{"formula": "BaSrZr2O6", "sg": "Fm-3m", "xc": "MACE-MPA-0 (machine-learned potential)", "remark": "doubtful: the cell and its end members may not have kept one structure", "energy of mixing from BaZrO3 and SrZrO3 in the Pm-3m structure [meV/atom]": 2.072}
{"formula": "BaSr2Zr3O9", "sg": "P-3m1, #164", "xc": "GGA-PBE", "remark": "doubtful: the cell and its end members may not have kept one structure", "energy of mixing from BaZrO3 and SrZrO3 in the Pm-3m structure [meV/atom]": 1.328}